tetragonal Ga4GeSb2Se in I-42m, No. 121 | Boltzmann equation in r2SCAN | mean lattice thermal conductivity at 300 K by the Boltzmann equation in r2SCAN 8.86 W/(m K) | lattice thermal conductivity in its worst direction at 300 K by the Boltzmann equation in r2SCAN 8.30 W/(m K) | ratio of the best direction's lattice thermal conductivity to the worst's at 300 K by the Boltzmann equation in r2SCAN 1.10 | mean width of the phonons, as a share of their frequency, at 300 K by the Boltzmann equation in r2SCAN 0.89 % | share of the lattice thermal conductivity that is tunnelling between modes at 300 K by the Boltzmann equation in r2SCAN 1.24 %
tetragonal AgCdGaTe3 in I-42d, No. 122, temperature: 300 | Boltzmann equation in r2SCAN | mean lattice thermal conductivity at 300 K by the Boltzmann equation in r2SCAN 1.74 W/(m K) | lattice thermal conductivity in its worst direction at 300 K by the Boltzmann equation in r2SCAN 1.64 W/(m K) | ratio of the best direction's lattice thermal conductivity to the worst's at 300 K by the Boltzmann equation in r2SCAN 1.09 | mean width of the phonons, as a share of their frequency, in r2SCAN at 300 K 3.1 % | share of the lattice thermal conductivity that is tunnelling between modes in r2SCAN at 300 K 7.70 %
andalusite (Al2SiO5), temperature: 300, grain: 1 | Boltzmann equation in r2SCAN+rVV10 | mean lattice thermal conductivity at 300 K by the Boltzmann equation in r2SCAN 13.22 W/(m K) | lattice thermal conductivity in its worst direction at 300 K by the Boltzmann equation in r2SCAN 8.25 W/(m K) | ratio of the best direction's lattice thermal conductivity to the worst's at 300 K by the Boltzmann equation in r2SCAN 2.00 | mean width of the phonons, as a share of their frequency, at 300 K by the Boltzmann equation in r2SCAN 1.45 % | share of the lattice thermal conductivity that is tunnelling between modes at 300 K by the Boltzmann equation in r2SCAN 5.83 % | mean lattice thermal conductivity in grains of 1 nm at 300 K by the Boltzmann equation in r2SCAN 1.77 W/(m K); vs lab value: thermal conductivity = 7.57 W/(m K) (andalusite, polycrystal, 298 K)
cubic perovskite RbZnF3 in Pm-3m, temperature: 300 | Boltzmann equation in r2SCAN | mean lattice thermal conductivity at 300 K by the Boltzmann equation in r2SCAN 3.63 W/(m K) | lattice thermal conductivity in its worst direction at 300 K by the Boltzmann equation in r2SCAN 3.63 W/(m K) | ratio of the best direction's lattice thermal conductivity to the worst's at 300 K by the Boltzmann equation in r2SCAN 1.00 | mean width of the phonons, as a share of their frequency, in r2SCAN at 300 K 4.2 % | share of the lattice thermal conductivity that is tunnelling between modes in r2SCAN at 300 K 8.10 %
monoclinic Ge5Te6 in Pm, No. 6, temperature: 300 | Boltzmann equation in r2SCAN+rVV10 (remark: without scattering by electrons; metallic, and in good metals electrons carry most of the heat; the lattice part leaves out scattering by electrons, so may be too high) | mean lattice thermal conductivity at 300 K by the Boltzmann equation in r2SCAN 1.16 W/(m K) | lattice thermal conductivity in r2SCAN with dispersion forces at 300 K in the worst direction 0.352 W/(m K) | ratio of the best direction's lattice thermal conductivity to the worst's at 300 K by the Boltzmann equation in r2SCAN 5.28
trigonal Bi2SbTe3 in P-3m1, No. 164 | Boltzmann equation in r2SCAN+D4 (remark: without scattering by electrons; metallic, and in good metals electrons carry most of the heat; the lattice part leaves out scattering by electrons, so may be too high) | mean lattice thermal conductivity at 300 K by the Boltzmann equation in r2SCAN 1.54 W/(m K) | lattice thermal conductivity in r2SCAN with dispersion forces at 300 K in the worst direction 0.364 W/(m K) | ratio of the best direction's lattice thermal conductivity to the worst's at 300 K by the Boltzmann equation in r2SCAN 5.83
orthorhombic CuGePS in Pca21, No. 29, temperature: 300 | Boltzmann equation in r2SCAN+rVV10 | mean lattice thermal conductivity at 300 K by the Boltzmann equation in r2SCAN 13.90 W/(m K) | lattice thermal conductivity in its worst direction at 300 K by the Boltzmann equation in r2SCAN 13.01 W/(m K) | ratio of the best direction's lattice thermal conductivity to the worst's at 300 K by the Boltzmann equation in r2SCAN 1.15 | mean width of the phonons, as a share of their frequency, at 300 K by the Boltzmann equation in r2SCAN 1.30 % | share of the lattice thermal conductivity that is tunnelling between modes at 300 K by the Boltzmann equation in r2SCAN 1.00 %
monoclinic CuAlSeS in Cc, No. 9, temperature: 300 | Boltzmann equation in r2SCAN | mean lattice thermal conductivity at 300 K by the Boltzmann equation in r2SCAN 6.02 W/(m K) | lattice thermal conductivity in its worst direction at 300 K by the Boltzmann equation in r2SCAN 5.41 W/(m K) | ratio of the best direction's lattice thermal conductivity to the worst's at 300 K by the Boltzmann equation in r2SCAN 1.26 | mean width of the phonons, as a share of their frequency, at 300 K by the Boltzmann equation in r2SCAN 2.32 % | share of the lattice thermal conductivity that is tunnelling between modes at 300 K by the Boltzmann equation in r2SCAN 2.08 %
orthorhombic HgZn2Te3 in Imm2, No. 44, temperature: 300 | Boltzmann equation in r2SCAN | mean lattice thermal conductivity at 300 K by the Boltzmann equation in r2SCAN 2.19 W/(m K) | lattice thermal conductivity in its worst direction at 300 K by the Boltzmann equation in r2SCAN 1.92 W/(m K) | ratio of the best direction's lattice thermal conductivity to the worst's at 300 K by the Boltzmann equation in r2SCAN 1.38 | mean width of the phonons, as a share of their frequency, in r2SCAN at 300 K 2.3 %
trigonal SrPdTeO6 in P-31c, No. 163, temperature: 300 | Boltzmann equation in r2SCAN+rVV10 | mean lattice thermal conductivity at 300 K by the Boltzmann equation in r2SCAN 9.41 W/(m K) | lattice thermal conductivity in its worst direction at 300 K by the Boltzmann equation in r2SCAN 4.85 W/(m K) | ratio of the best direction's lattice thermal conductivity to the worst's at 300 K by the Boltzmann equation in r2SCAN 2.41 | mean width of the phonons, as a share of their frequency, at 300 K by the Boltzmann equation in r2SCAN 0.79 % | share of the lattice thermal conductivity that is tunnelling between modes at 300 K by the Boltzmann equation in r2SCAN 2.40 %
hexagonal ZrMoN2 in P63/mmc, No. 194, temperature: 300, grain: 20 | Boltzmann equation in r2SCAN+rVV10 (remark: without scattering by electrons; metallic, and in good metals electrons carry most of the heat; the lattice part leaves out scattering by electrons, so may be too high) | mean lattice thermal conductivity at 300 K by the Boltzmann equation in r2SCAN 26.47 W/(m K) | lattice thermal conductivity in its worst direction at 300 K by the Boltzmann equation in r2SCAN 13.41 W/(m K) | ratio of the best direction's lattice thermal conductivity to the worst's at 300 K by the Boltzmann equation in r2SCAN 2.46 | mean lattice thermal conductivity in r2SCAN with dispersion forces at 300 K in grains of 20 nm 9.75 W/(m K)
tetragonal Zn2GeTe4 in I-4, No. 82, temperature: 300 | Boltzmann equation in r2SCAN | mean lattice thermal conductivity at 300 K by the Boltzmann equation in r2SCAN 4.95 W/(m K) | lattice thermal conductivity in r2SCAN at 300 K in the worst direction 3.92 W/(m K) | ratio of the lattice thermal conductivity in r2SCAN at 300 K in the best direction to that in the worst 1.39 | mean width of the phonons, as a share of their frequency, in r2SCAN at 300 K 1.0 % | share of the lattice thermal conductivity that is tunnelling between modes at 300 K by the Boltzmann equation in r2SCAN 0.95 %
Ag2BeSiTe4 in I-42m, temperature: 300 | Boltzmann equation in r2SCAN | mean lattice thermal conductivity at 300 K by the Boltzmann equation in r2SCAN 1.92 W/(m K) | lattice thermal conductivity in its worst direction at 300 K by the Boltzmann equation in r2SCAN 1.43 W/(m K) | ratio of the best direction's lattice thermal conductivity to the worst's at 300 K by the Boltzmann equation in r2SCAN 1.52 | mean width of the phonons, as a share of their frequency, at 300 K by the Boltzmann equation in r2SCAN 3.21 % | share of the lattice thermal conductivity that is tunnelling between modes at 300 K by the Boltzmann equation in r2SCAN 5.75 %
Mg2Zn3SeS4 in Cm, temperature: 300 | Boltzmann equation in r2SCAN+rVV10 | mean lattice thermal conductivity at 300 K by the Boltzmann equation in r2SCAN 10.45 W/(m K) | lattice thermal conductivity in r2SCAN with dispersion forces at 300 K in the worst direction 8.60 W/(m K) | ratio of the best direction's lattice thermal conductivity to the worst's at 300 K by the Boltzmann equation in r2SCAN 1.45 | mean width of the phonons, as a share of their frequency, at 300 K by the Boltzmann equation in r2SCAN 1.25 % | share of the lattice thermal conductivity that is tunnelling between modes at 300 K by the Boltzmann equation in r2SCAN 1.18 %
orthorhombic AgCd2AlS4 in Pmn21, No. 31, temperature: 300 | Boltzmann equation in r2SCAN | mean lattice thermal conductivity at 300 K by the Boltzmann equation in r2SCAN 1.79 W/(m K) | lattice thermal conductivity in its worst direction at 300 K by the Boltzmann equation in r2SCAN 1.59 W/(m K) | ratio of the best direction's lattice thermal conductivity to the worst's at 300 K by the Boltzmann equation in r2SCAN 1.20 | mean width of the phonons, as a share of their frequency, in r2SCAN at 300 K 2.9 % | share of the lattice thermal conductivity that is tunnelling between modes in r2SCAN at 300 K 6.09 %
monoclinic CsTlCaO3 in C2/c, No. 15, temperature: 300 | Boltzmann equation in r2SCAN | mean lattice thermal conductivity at 300 K by the Boltzmann equation in r2SCAN 3.54 W/(m K) | lattice thermal conductivity in r2SCAN at 300 K in the worst direction 3.38 W/(m K) | ratio of the best direction's lattice thermal conductivity to the worst's at 300 K by the Boltzmann equation in r2SCAN 1.15 | mean width of the phonons, as a share of their frequency, at 300 K by the Boltzmann equation in r2SCAN 3.06 % | share of the lattice thermal conductivity that is tunnelling between modes at 300 K by the Boltzmann equation in r2SCAN 7.40 %
Mg2InSbN4 in Pc, temperature: 300 | Boltzmann equation in r2SCAN | mean lattice thermal conductivity at 300 K by the Boltzmann equation in r2SCAN 38.45 W/(m K) | lattice thermal conductivity in its worst direction at 300 K by the Boltzmann equation in r2SCAN 36.06 W/(m K) | ratio of the best direction's lattice thermal conductivity to the worst's at 300 K by the Boltzmann equation in r2SCAN 1.16 | mean width of the phonons, as a share of their frequency, at 300 K by the Boltzmann equation in r2SCAN 0.43 % | share of the lattice thermal conductivity that is tunnelling between modes at 300 K by the Boltzmann equation in r2SCAN 0.27 %
monoclinic Y2ZrO5 in P21/c, No. 14, temperature: 300 | Boltzmann equation in r2SCAN | mean lattice thermal conductivity at 300 K by the Boltzmann equation in r2SCAN 1.79 W/(m K) | lattice thermal conductivity in r2SCAN at 300 K in the worst direction 1.51 W/(m K) | ratio of the lattice thermal conductivity in r2SCAN at 300 K in the best direction to that in the worst 1.41 | mean width of the phonons, as a share of their frequency, in r2SCAN at 300 K 7.3 % | share of the lattice thermal conductivity that is tunnelling between modes at 300 K by the Boltzmann equation in r2SCAN 45.83 %
wurtz-stannite Ag2HgGeS4 in Pmn21, temperature: 300 | Boltzmann equation in r2SCAN | mean lattice thermal conductivity at 300 K by the Boltzmann equation in r2SCAN 0.38 W/(m K) | lattice thermal conductivity in r2SCAN at 300 K in the worst direction 0.316 W/(m K) | ratio of the best direction's lattice thermal conductivity to the worst's at 300 K by the Boltzmann equation in r2SCAN 1.42 | mean width of the phonons, as a share of their frequency, at 300 K by the Boltzmann equation in r2SCAN 7.77 % | share of the lattice thermal conductivity that is tunnelling between modes at 300 K by the Boltzmann equation in r2SCAN 38.71 %
orthorhombic Mg4CdSe5 in Cmc21, No. 36, temperature: 300 | Boltzmann equation in r2SCAN | mean lattice thermal conductivity at 300 K by the Boltzmann equation in r2SCAN 6.17 W/(m K) | lattice thermal conductivity in its worst direction at 300 K by the Boltzmann equation in r2SCAN 4.89 W/(m K) | ratio of the best direction's lattice thermal conductivity to the worst's at 300 K by the Boltzmann equation in r2SCAN 1.62 | mean width of the phonons, as a share of their frequency, at 300 K by the Boltzmann equation in r2SCAN 0.93 % | share of the lattice thermal conductivity that is tunnelling between modes at 300 K by the Boltzmann equation in r2SCAN 2.91 %
monoclinic Cu2ZnSiSeS3 in Pc, No. 7, temperature: 300 | Boltzmann equation in r2SCAN | mean lattice thermal conductivity at 300 K by the Boltzmann equation in r2SCAN 5.66 W/(m K) | lattice thermal conductivity in r2SCAN at 300 K in the worst direction 5.39 W/(m K) | ratio of the best direction's lattice thermal conductivity to the worst's at 300 K by the Boltzmann equation in r2SCAN 1.11 | mean width of the phonons, as a share of their frequency, at 300 K by the Boltzmann equation in r2SCAN 2.86 % | share of the lattice thermal conductivity that is tunnelling between modes at 300 K by the Boltzmann equation in r2SCAN 2.38 %
tetragonal Zn3BeTe4 in I-42m, No. 121, temperature: 300, grain: 50 | Boltzmann equation in r2SCAN | mean lattice thermal conductivity at 300 K by the Boltzmann equation in r2SCAN 14.46 W/(m K) | lattice thermal conductivity in its worst direction at 300 K by the Boltzmann equation in r2SCAN 13.59 W/(m K) | ratio of the best direction's lattice thermal conductivity to the worst's at 300 K by the Boltzmann equation in r2SCAN 1.10 | mean width of the phonons, as a share of their frequency, at 300 K by the Boltzmann equation in r2SCAN 0.69 % | share of the lattice thermal conductivity that is tunnelling between modes at 300 K by the Boltzmann equation in r2SCAN 0.64 % | mean lattice thermal conductivity in r2SCAN at 300 K in grains of 50 nm 3.9 W/(m K)
La2TiO5 in Pnma, temperature: 300 | Boltzmann equation in r2SCAN | mean lattice thermal conductivity at 300 K by the Boltzmann equation in r2SCAN 2.77 W/(m K) | lattice thermal conductivity in its worst direction at 300 K by the Boltzmann equation in r2SCAN 2.00 W/(m K) | ratio of the best direction's lattice thermal conductivity to the worst's at 300 K by the Boltzmann equation in r2SCAN 2.15 | mean width of the phonons, as a share of their frequency, in r2SCAN at 300 K 4.5 % | share of the lattice thermal conductivity that is tunnelling between modes at 300 K by the Boltzmann equation in r2SCAN 20.34 %
rhombohedral CdGaSbTe in R3m, No. 160, temperature: 300 | Boltzmann equation in r2SCAN+rVV10 | mean lattice thermal conductivity at 300 K by the Boltzmann equation in r2SCAN 7.00 W/(m K) | lattice thermal conductivity in its worst direction at 300 K by the Boltzmann equation in r2SCAN 6.07 W/(m K) | ratio of the best direction's lattice thermal conductivity to the worst's at 300 K by the Boltzmann equation in r2SCAN 1.23 | mean width of the phonons, as a share of their frequency, in r2SCAN with dispersion forces at 300 K 1.3 %